Simulation summary

Compound & Space group & System & observed & Functional & Surface energy [J/m2] \\
\hline
TaNb12In3 & Pmmm & (013) surface & - & DFT-r2SCAN & 2.3 \\
M'-YTaO$_{4}$(010) & #13 & - & - & DFT-r2SCAN & 0.8 \\
orthorhombic MgAl$_{2}$GeN$_{4}$(100) & #31 & - & - & DFT-r2SCAN & 2.2 \\
tetragonal Fe$_{5}$SiB$_{2}$(103) & #140 & - & - & DFT-r2SCAN & 2.5 \\
tetragonal Sc$_{5}$SbTe$_{4}$(001) & #87 & - & - & DFT-r2SCAN & 0.4 \\
Ag2B2Te3Se & C2 & (110) surface & - & DFT-r2SCAN & 0.3 \\
Ti6CrCo5 & Cmmm & (010) surface & - & DFT-r2SCAN & 2.3 \\
Na2PdSe2 & Cmc21 & (001) surface & - & r2SCAN+rVV10 & 0.3 \\
tetragonal zirconium oxide ZrO$_{2}$(101) & #137 & - & ZrO2 (tetragonal, P42/nmc): mean surface energy = 0.9 J/m² (nanostructure, surface enthalpy, nanocrystalline samples, area from XRD crystallite size, oxide melt solution calorimetry) & DFT-r2SCAN & 1.2 \\
BiInTa2O8 & P-1 & (10-1) surface & - & r2SCAN+rVV10 & 1.1 \\
cubic nickel zinc germanide Ni$_{2}$Zn$_{3}$Ge(111) & #227 & non-spin-polarized & - & DFT-r2SCAN & 1.4 \\
tetragonal Fe$_{2}$B(101) & #140 & - & - & DFT-r2SCAN & 2.6 \\
WMo2O6 & P21/c & (30-2) surface & - & DFT-r2SCAN & 1.9 \\
cubic intermetallic TiW$_{3}$(211) & #225 & - & - & DFT-r2SCAN & 3.4 \\
rhombohedral InAsF$_{6}$(10-11) & #148 & - & - & r2SCAN+rVV10 & 0.1 \\
orthorhombic BiMnS$_{2}$Cl(013) & #62 & - & - & DFT-r2SCAN & 0.3 \\